Simulation summary

[r2SCAN] HfZrO4 [P21], Ga on Zr's site, an ordered alloy (remark: this charge state isn't settled): shortest Ga–O bond length, q = -3 = 2.14 Å, Δr(Ga) from the lattice site, q = -3 = 0.15 Å